Computed values

Task: estimate the PET-MAD-S 1.6+D3(BJ) (machine-learned potential) result for YTeBr (space group Pmmn) (+2% biaxial strain in the (001) plane).
Answer: lowest optical phonon at the zone centre (negative if imaginary) 46.21 cm⁻¹

Q: What does vdW-DF3-opt1 give for C4 Si1 Ta2 Ti1 (space group P3m1)?
A: The volume is 12.9 Å³ per atom.

Q: What does SCAN+rVV10 give for FrInO2 (francium indium oxide) (space group I-42d)?
A: The calculated band gap is 2.17 eV.

Task: estimate the SevenNet-l3i5 (machine-learned potential) result for SrCaYAgSe4 (space group P2/m).
Answer: bulk modulus 51 GPa

Task: estimate the PBEsol result for As3 Ga3 In1 N1 (space group Pmm2).
Answer: transverse speed of sound in a polycrystal 2.609 km/s and elastic Debye temperature 316.6 K

Task: estimate the PBEsol result for RuCu2Al2 intermetallic (space group P3m1).
Answer: elastic constant C33 266.1 GPa, elastic constant C44 41.45 GPa, Poisson's ratio (Hill average) 0.346, longitudinal speed of sound in a polycrystal 5.534 km/s, transverse speed of sound in a polycrystal 2.688 km/s and elastic Debye temperature 371.3 K

Q: What does r²SCAN give for PdInO2 (palladium indium oxide) (space group P6_3/mmc)?
A: The formation energy is -1.15 eV per atom.

Q: What does HSE06 give for TiRhAu intermetallic (space group C2/c)?
A: The formation energy is -0.64 eV per atom.